Computed values

Q: What does DFT-r2SCAN give for scheelite SrWO4 in I41/a?
A: The electron Fröhlich coupling constant α is 5.87, the hole Fröhlich coupling constant α is 5.92, the optical dielectric constant entering the Fröhlich polaron model is 3.34, the static relative permittivity εs entering the polaron model is 8.7 and the average LO phonon energy is 48 meV.

Q: What does r2SCAN+rVV10 give for TeBrO3F5 in P2_1/c, no. 14?
A: The electron Fröhlich coupling constant α is 7.04, the hole Fröhlich coupling constant α is 9.67, the average LO phonon energy is 46 meV and the static relative permittivity εs entering the polaron model is 3.9.

Task: estimate the DFT-r2SCAN result for Rb2Zn3O4 in C2/c, no. 15.
Answer: electron Fröhlich coupling constant α 1.68, large electron polaron binding energy 81.8 meV, mp* (large electron polaron) 0.413 m_0, average LO phonon energy 48 meV, optical dielectric constant entering the Fröhlich polaron model 3.60 and static relative permittivity εs entering the polaron model 9.6

Q: What does r2SCAN+rVV10 give for Na2CdSnS4 in I-4?
A: The electron Fröhlich coupling constant α is 1.21, the large electron polaron binding energy is 40.16 meV, the mp* (large electron polaron) is 0.398 m_0, the hole Fröhlich coupling constant α is 1.92, the Fröhlich polaron binding energy for holes is 65.2 meV and the phonon-renormalized hole mass (Fröhlich polaron) is 1.193 m_0.

Q: What does r2SCAN+rVV10 give for S in R-3, no. 148?
A: The electron Fröhlich coupling constant α is 0.10, the large electron polaron binding energy is 3.2 meV, the mp* (large electron polaron) is 0.946 m_0, the hole Fröhlich coupling constant α is 0.17, the Fröhlich polaron binding energy for holes is 5.52 meV and the phonon-renormalized hole mass (Fröhlich polaron) is 2.321 m_0.